Formula, Case, Theory, Calculated electronic band gap [eV]
ordered In0.5Ga0.5S, "nanosheet, both in-plane lattice constants changed by +1.5%", HSE06@PBE, 2.64